Calculated properties

Q: What does rev-vdW-DF2 give for A15 V₃Ir?
A: The DOS near E_F (about ±0.2 eV) is 0.666 states/eV per atom.

Q: What does rSCAN give for TiZn₂Sb in I4̄m2, tetragonal?
A: The DOS near E_F (about ±0.2 eV) is 0.479 states/eV per atom and the mean Fermi speed is 4.029 10⁵ m/s.

Q: What does OFR2 give for RhCuTe₄ in P2/m, monoclinic (external pressure of 4 GPa)?
A: The DOS near E_F (about ±0.2 eV) is 0.412 states/eV per atom.

Q: What does AM05 give for TiWPtAl₃ in Amm2, orthorhombic (-3% axial strain along [010] at fixed cross-section)?
A: The DOS near E_F (about ±0.2 eV) is 0.297 states/eV per atom.

Task: estimate the HSE06 result for Y₂Rh₃Ge in R3̄m, rhombohedral.
Answer: DOS near E_F (about ±0.2 eV) 0.447 states/eV per atom

Task: estimate the WC result for Sc₆SiGeC₂ in Fm3̄m, cubic ((001)-plane biaxial strain: -1.6%).
Answer: DOS near E_F (about ±0.2 eV) 0.459 states/eV per atom

Q: What does AM05 give for Ag₃CuAl₂ in P3m1, trigonal?
A: The DOS near E_F (about ±0.2 eV) is 0.270 states/eV per atom.

Task: estimate the PBEsol result for GaAl₂BSb₄ in R3m, rhombohedral.
Answer: DOS near E_F (about ±0.2 eV) 0.037 states/eV per atom, Voigt–Reuss–Hill shear modulus 32.51 GPa, VRH Young's modulus 82.45 GPa, elastic constant C11 102.1 GPa, elastic constant C12 36.40 GPa and elastic constant C13 32.52 GPa

Q: What does r2SCAN give for BAl₃N₂As₂ in P3m1, trigonal?
A: The DOS near E_F (about ±0.2 eV) is 0.163 states/eV per atom.

Q: What does HSE06+D3(BJ) give for HfMoS₃Te in P3m1, trigonal?
A: The DOS near E_F (about ±0.2 eV) is 0.455 states/eV per atom.

Task: estimate the r2SCAN result for LuZrCu2Ga2 in P-6m2.
Answer: DOS near E_F (about ±0.2 eV) 0.680 states/eV per atom, ω_p (basal plane) 3.187 eV and ρλ perpendicular to the c-axis 15.87 10⁻¹⁶ Ω m²

Task: estimate the r2SCAN result for Zr₄CdGa in I422, tetragonal (uniaxially strained by +2% along [110]).
Answer: DOS near E_F (about ±0.2 eV) 0.947 states/eV per atom, energy difference ΔE with respect to the unstrained lattice 2.065 meV/atom and uniaxial tensile stress (negative in compression) 1.882 GPa

Task: estimate the HSE06 result for YNbSi in P4/nmm, tetragonal.
Answer: DOS near E_F (about ±0.2 eV) 0.889 states/eV per atom

Q: What does BEEF-vdW give for Ba2Au4ZnGaIn2 in C222 (+2% biaxial strain in the (001) plane) (remark: doubtful)?
A: The DOS near E_F (about ±0.2 eV) is 0.562 states/eV per atom.

Q: What does r2SCAN give for VNi₆Bi in P4/mmm, tetragonal ((001)-plane biaxial strain: -2%) (remark: doubtful: the average over energy may be far from the value at the Fermi level itself, and can even change the other way)?
A: The DOS near E_F (about ±0.2 eV) is 0.728 states/eV per atom.

Q: What does N12 give for Ca₆InGaO₂ in Fm3̄m, cubic?
A: The DOS near E_F (about ±0.2 eV) is 0.702 states/eV per atom.

Task: estimate the HSE06 result for TiCoSi in P4/nmm, tetragonal (external pressure of 15 GPa).
Answer: DOS near E_F (about ±0.2 eV) 0.541 states/eV per atom

Task: estimate the r2SCAN result for PtAlO₄ in Cmmm, orthorhombic.
Answer: DOS near E_F (about ±0.2 eV) 0.420 states/eV per atom, direction-averaged Drude plasma frequency 2.913 eV and direction-averaged ρλ 16.66 10⁻¹⁶ Ω m²

Q: What does PBEsol give for IrPt₃Rh₄ in R3̄m, rhombohedral?
A: The DOS near E_F (about ±0.2 eV) is 1.498 states/eV per atom.

Q: What does PBEsol give for Ta₂Li in P2₁/m, monoclinic (external pressure of 10 GPa)?
A: The DOS near E_F (about ±0.2 eV) is 0.854 states/eV per atom.

Task: estimate the PBEsol+SOC result for TiNbAl6 in P4/mmm.
Answer: DOS near E_F (about ±0.2 eV) 0.294 states/eV per atom

Task: estimate the HSE06 result for PbGe in Pmm2, orthorhombic.
Answer: DOS near E_F (about ±0.2 eV) 0.134 states/eV per atom

Task: estimate the r2SCAN+SOC result for ScYPtGa in Amm2, orthorhombic.
Answer: DOS near E_F (about ±0.2 eV) 0.669 states/eV per atom and mean Fermi speed 3.348 10⁵ m/s

Task: estimate the rVV10 result for TiZrTaSe₆ in P3m1, trigonal.
Answer: DOS near E_F (about ±0.2 eV) 0.424 states/eV per atom, Voigt–Reuss–Hill shear modulus 24.18 GPa, VRH Young's modulus 59.98 GPa, elastic constant C11 108.6 GPa, elastic constant C12 25.53 GPa and elastic constant C13 14.44 GPa

Q: What does HSE06 give for Y₂InO in R3̄m, rhombohedral?
A: The DOS near E_F (about ±0.2 eV) is 0.334 states/eV per atom and the mean Fermi speed is 5.657 10⁵ m/s.

Q: What does PBEsol give for WMoRu₆ in P6̄m2, hexagonal?
A: The DOS near E_F (about ±0.2 eV) is 1.000 states/eV per atom, the Voigt–Reuss–Hill shear modulus is 185.1 GPa, the VRH Young's modulus is 468.8 GPa, the elastic constant C11 is 565.1 GPa, the elastic constant C12 is 223.9 GPa and the elastic constant C13 is 198.5 GPa.

In experiments on unstrained MnNi3 (Cu3Au type, ordered, Pm-3m), the ordered moment is 3.18 μB (for Mn, 298 K, neutron diffraction).
Task: estimate the HSE06 result for L12 MnNi3 in Pm-3m (-1.6% biaxial strain in the (001) plane).
Answer: DOS near E_F (about ±0.2 eV) 0.305 states/eV per atom, spin polarization near E_F -21.77 %, largest on-site spin moment 3.926 μB, energy difference ΔE with respect to the unstrained lattice 3.158 meV/atom and mean in-plane stress σ_∥ (positive = tensile) -3.215 GPa

Q: What does LDA give for Ti4C2PS in P-6m2?
A: The DOS near E_F (about ±0.2 eV) is 0.444 states/eV per atom.

Task: estimate the LDA result for MgNi in P4/mmm.
Answer: DOS near E_F (about ±0.2 eV) 0.355 states/eV per atom and mean Fermi speed 6.078 10⁵ m/s

Q: What does r2SCAN+SOC give for AgPdCuSn in I-4m2?
A: The DOS near E_F (about ±0.2 eV) is 0.345 states/eV per atom and the mean Fermi speed is 9.526 10⁵ m/s.

Task: estimate the r2SCAN+rVV10 result for Pt₂AuCu in P4mm, tetragonal (remark: doubtful: the average over energy may be far from the value at the Fermi level itself, and can even change the other way).
Answer: DOS near E_F (about ±0.2 eV) 0.801 states/eV per atom and mean Fermi speed 4.408 10⁵ m/s

Task: estimate the HSE06+D3(BJ) result for HgP2 in P63/mmc (at 8 GPa) (remark: doubtful: it relaxed to a cell whose proportions differ from the given one's by over 8%).
Answer: DOS near E_F (about ±0.2 eV) 0.227 states/eV per atom